DFT results

According to PBEsol, AuAg₄ in I4/mmm has an electronic density of states near the Fermi level (within about 0.2 eV) of 0.244 states/eV per atom, a Voigt–Reuss–Hill shear modulus of 34.14 GPa, a Hill-averaged Young's modulus of 94.17 GPa, an elastic constant C11 of 192.7 GPa, an elastic constant C12 of 83.15 GPa and an elastic constant C13 of 115.3 GPa.
According to PBEsol, the (11-20) surface of Sc2SbSe in P-6m2 (7.9 Å film) has an electronic density of states near the Fermi level (within about 0.2 eV) of 0.685 states/eV per atom.
According to PBEsol, Au₅Cu₄(001) in I4/mmm (5.5 Å film) (remark: doubtful) has an electronic density of states near the Fermi level (within about 0.2 eV) of 0.311 states/eV per atom.
According to r2SCAN, MgPtNiAl(110) in F-43m (12.8 Å film) has an electronic density of states near the Fermi level (within about 0.2 eV) of 0.491 states/eV per atom.
According to vdW-DF-cx, RuCoNi(010) in Pmm2 (8.9 Å film) has an electronic density of states near the Fermi level (within about 0.2 eV) of 1.498 states/eV per atom, a near-EF spin polarization of -29.25 % and a highest spin magnetic moment among all atomic sites of 1.598 μB.
At the MS-B86bl level, a thin (001)-oriented layer of BaSnCuSe₃ (about 9 Å thick (on the ordered crystal's own axes)) shows an electronic density of states near the Fermi level (within about 0.2 eV) of 0.580 states/eV per atom.
According to HSEsol, the (100) surface of Mg4Sn3 in Immm (6.5 Å film) has an electronic density of states near the Fermi level (within about 0.2 eV) of 0.387 states/eV per atom.
According to TASK, the (110) surface of Mg3AgCu2 in P4/mmm (6.6 Å film) (remark: doubtful) has an electronic density of states near the Fermi level (within about 0.2 eV) of 0.442 states/eV per atom.
At the PBEsol level, AgCuZn₂ in R-3m shows an electronic density of states near the Fermi level (within about 0.2 eV) of 0.269 states/eV per atom and a mean Fermi velocity ⟨vF⟩ of 11.18 10⁵ m/s.
According to PBEsol, TiVSi₄(001) in C2/m (14.2 Å film) has an electronic density of states near the Fermi level (within about 0.2 eV) of 0.419 states/eV per atom.
At the HSE06 level, WMoAl₂(110) in P4mm (4.6 Å film) shows an electronic density of states near the Fermi level (within about 0.2 eV) of 0.257 states/eV per atom.
At the r2SCAN level, Ti₂MoPd(110) in Fm-3m (11.0 Å film) shows an electronic density of states near the Fermi level (within about 0.2 eV) of 0.714 states/eV per atom.
At the r2SCAN level, the (001) surface of Sc2BiO in P4/nmm (8.3 Å film) shows an electronic density of states near the Fermi level (within about 0.2 eV) of 0.690 states/eV per atom.
At the BLYP level, a thin (10-10)-oriented layer of Au₅Al (about 13 Å thick ({11-20} on the underlying hexagonal axes)) shows an electronic density of states near the Fermi level (within about 0.2 eV) of 0.327 states/eV per atom.
At the PBEsol level, Ca₅Mg(11-20) in P-6m2 (3.8 Å film) shows an electronic density of states near the Fermi level (within about 0.2 eV) of 1.434 states/eV per atom.
At the HISS level, Ba₂AgIn₂(010) in C2/m (7.8 Å film) shows an electronic density of states near the Fermi level (within about 0.2 eV) of 0.540 states/eV per atom.